DFT results

r2SCAN predicts that a neutral Si monovacancy (next to 2 Ge and 2 Si) in tetragonal SnGeSi4 in I-4m2 (30 atoms per supercell, pure elements as reference) has a defect formation energy of 3.47 eV.